Computed values

According to rev-vdW-DF2, the band of the Si-H stretch of SiH bonded to three Si (2 modes per cell) at the reacting site after the step PH3(g) → PH2* + H* (at two bonded surface atoms (bare Ge and bare Ge)) on Si(110) surface with all other sites capped by H (A_cell = 1.3 nm²) (remark: the product may have lower forms) has an average length of the stretching bonds of 1.504 angstrom.